First-principles data

cesium iridium hydride Cs3IrH6 [Fm-3m, cubic]; r2SCAN+D3(BJ)+SOC; CBM effective mass 0.50 m_0
HfNb3V2N6 [P3m1], Pb substituting for Hf, 1 in 4; PET-OMAD-S (machine-learned potential); ΔE_sub 6.74 eV
Si2GeSn(100) slab [P2/m, monoclinic], 20.0 Å thick hydrogen-passivated film; HSE06; calculated lowest direct bandgap 0.614 eV
PbN3Cl [P21/m], S substituting for Cl, 1 in 6; DD-r2SCANH (remark: doubtful); total magnetization of the cell 1 μB
TiTa2AlC2 [P63/mmc], neutral C vacancy, 48-atom cell; r2SCAN+SOC; average DOS within approximately ±0.4 eV of the Fermi level 0.270 states/eV per atom
barium hafnium tin oxide Ba4HfSn3O12 [R-3m, rhombohedral]; PBEsol; formation energy -2.58 eV atom⁻¹
Mg4AuZn3 [R-3m], (10-10) surface, 6.6 Å film; BEEF-vdW; work function 4.10 eV
Si2Te3, sheet; PBEsol; work function 4.61 eV